(101) Ru2PtAl3 surface [P4/mmm], slab thickness = 11.4 Å
functional: r2SCAN
mean distance to the nearest neighbour: 2.512 Å
distance between the film's outermost nuclei: 10.20 Å
shortest distance between two atoms: 2.438 Å

(11-20) V4AlC2P surface [P-6m2], slab thickness = 4.4 Å
functional: r2SCAN
mean distance to the nearest neighbour: 2.086 Å
distance between the film's outermost nuclei: 3.773 Å
shortest distance between two atoms: 1.932 Å